T-phase (P42/nmc) ZrO₂ (101) film with 6 layers of metal ions and vacuum on both sides, indexed with a 3.6 × 3.6 × 5.2 Å unit cell, 1×2 lateral cell, unpassivated faces, 2 Y at Zr sites plus 1 vacant O site per 91 Å² cell, dopants in the innermost layers by r2SCAN+rVV10 (remark: not checked against measurements) -> mean doping-induced bond-vector change in cation layer 1 from the surface, averaged over both faces 0.14 Å, mean doping-induced bond-vector change in cation layer 2 from the surface, averaged over both faces 0.15 Å, mean doping-induced bond-vector change in cation layer 3 from the surface, averaged over both faces 0.21 Å